Computed values

epsilon-Bi₂O₃ (Pccn), conduction electrons | HSE06 + spin-orbit coupling | highest power factor over relaxation time (with a coefficient of at least 100 microvolt per K, 600 K) 13 ×10¹⁰ W/(m K² s)
tetragonal NbP (001) deposited on orthorhombic YF₃ (010) | r²SCAN+rVV10 | shortest distance across 3.12 Å | interface dipole -0.09 eV
Au1 In2 La1 (Cmcm), Au-197 Moessbauer spectrometry | DFT-r2SCAN | quadrupole splitting (Au) 0.70 mm/s | field gradient Vzz (Au) 6.40 ×10²¹ V/m² | field gradient's asymmetry (Au) 0.43
Mg4 N12 O1 P6 (I-43m), 300 K | DFT-r2SCAN | frequency below which heat is carried (50%) 79 cm-1 | frequency below which heat is carried (90%) 188 cm-1
Cu2CdSiSe3S (Cm), Se vacancy, site 2a at 0.64 0 0.22 | DFT-HSE06 | transition level above valence band (+2/0) 0.27 eV | transition level below conduction band (+2/0) 1.41 eV | transition level above valence band (0/-1) 1.62 eV | transition level below conduction band (0/-1) 0.05 eV
Cl18 Cs1 Pb1 Ta6 (P-31c) | DFT-r2SCAN | nearest neighbours (Ta–Cl) 2.44 Å | nearest neighbours (Pb–Cl) 2.93 Å | nearest neighbours (Cs–Cl) 3.69 Å
Ba2 O6 Os1 Sr1 (I4/m), Os-189 Moessbauer spectrometry | DFT-r2SCAN | quadrupole coupling (Os) -12.25 mm/s | field gradient Vzz (Os) -17.2 ×10²¹ V/m² | field gradient's asymmetry (Os) 0.00
Co3 Fe1 Mg1 O8 (C2/m) | DFT-HSE06 | theoretical band gap 2.5 eV